- corundum (aluminum oxide), point defect Ni<sub>Al</sub>, charge -1, spin 1, about C3 symmetry, nucleus: O with 4 Al at 1.83 to 2.01 Å, 4.2 Å from the atom with the most spin, mean of 3 alike: HSE oxygen-17 hyperfine interaction tensor eigenvalue closest to zero -0.67 MHz, ¹⁷O principal hyperfine coupling constant (middle by magnitude) -0.74 MHz, largest-magnitude principal value of the ¹⁷O hyperfine tensor -1.50 MHz, A<sub>iso</sub>^core(¹⁷O) 0.11 MHz
- monoclinic zirconium dioxide (space group No. 14), (Sc<sub>Zr</sub> + Ta<sub>Zr</sub>) complex, charge -1, spin 1/2, about C1 symmetry, nucleus: O with 1 Ta at 2.02 Å and 2 Zr at 2.09 to 2.15 Å, 2.02 Å from the atom with the most spin: HSE oxygen-17 hyperfine interaction tensor eigenvalue closest to zero -1.09 MHz, ¹⁷O principal hyperfine coupling constant (middle by magnitude) 5.96 MHz, largest-magnitude principal value of the ¹⁷O hyperfine tensor 8.13 MHz, A<sub>iso</sub>^core(¹⁷O) 0.03 MHz
- bixbyite yttria, point defect Bi<sub>Y</sub>, charge -3, spin 1/2, on the Y site with 6 O at a mean 2.28 Å, about C1 symmetry, nucleus: O with 3 Y at 2.10 to 2.27 Å, 3.2 Å from the atom with the most spin: HSE (remark: this charge is never the stable one) oxygen-17 hyperfine interaction tensor eigenvalue closest to zero -5.99 MHz, ¹⁷O principal hyperfine coupling constant (middle by magnitude) -6.16 MHz, largest-magnitude principal value of the ¹⁷O hyperfine tensor -18.5 MHz, A<sub>iso</sub>^core(¹⁷O) 3.15 MHz